{"compound": "Sr2FeSbO6", "space_group": "Fm-3m", "method": "r²SCAN with spin–orbit coupling", "magnetic anisotropy constant [MJ/m³]": -0.19}
{"compound": "TiIrPtAl", "space_group": "#119", "method": "r2SCAN meta-GGA", "quadrupole coupling size (Ir) [MHz]": 151, "highest NQR line (Ir) [MHz]": 75.7, "field gradient Vzz (Pt) [×10²¹ V/m²]": 2.09, "field gradient's asymmetry (Pt)": 0.00}
{"compound": "Pd2Ag8Au", "space_group": "#12", "method": "r2SCAN meta-GGA", "quadrupole coupling size (Au) [MHz]": 12.0, "highest NQR line (Au) [MHz]": 6.19}
{"compound": "Sn(100)/matlockite-type LaOCl(001) interface", "method": "r²SCAN+rVV10", "spacing [Å]": 3.18}
{"compound": "MnPtZn4", "space_group": "#65", "method": "r2SCAN meta-GGA", "field gradient Vzz (Pt) [×10²¹ V/m²]": 10.1, "field gradient's asymmetry (Pt)": 0.74}
{"compound": "P3Te2O12", "space_group": "R-3", "method": "r2SCAN meta-GGA", "energy of formation [eV per atom]": -1.7}
{"compound": "Ag2CdSnSe3S", "space_group": "Cm", "method": "GW (G0W0@HSE06)", "calculated least direct gap [eV]": 1.26, "calculated band gap with spin-orbit coupling [eV]": 1.23, "calculated least direct gap with spin-orbit coupling [eV]": 1.23}
{"compound": "Ba5In4Te4S7", "space_group": "Imm2", "system": "electrons", "method": "HSE06 with spin–orbit coupling", "Seebeck coefficient at 600 K (doping 1e+18 per cm³) [μV/K]": -420, "Seebeck coefficient at 600 K (doping 1e+19 per cm³) [μV/K]": -231, "Seebeck coefficient at 600 K (doping 1e+20 per cm³) [μV/K]": -105}
{"compound": "Cr(110)/Ti-ended 312 MAX-type Ti3SiC2(0001) interface", "method": "r²SCAN+rVV10", "remark": "this method failed its lab check", "contact angle [degrees]": 61}
{"compound": "ScMn4Si2", "space_group": "#136", "method": "r²SCAN with spin–orbit coupling", "magnetic anisotropy constant [MJ/m³]": 0.28, "magnetic anisotropy energy [meV per magnetic atom]": 0.045}
{"compound": "HgCd2Se2S", "space_group": "Cmc21", "method": "r²SCAN+rVV10", "field gradient Vzz (Hg) [×10²¹ V/m²]": -3.12, "field gradient's asymmetry (Hg)": 0.94, "quadrupole coupling size (Hg) [MHz]": 29.2, "highest NQR line (Hg) [MHz]": 16.6}
{"compound": "MnAu2Br6", "space_group": "#15", "method": "r²SCAN+U+rVV10", "quadrupole coupling size (Au) [MHz]": 212, "highest NQR line (Au) [MHz]": 114}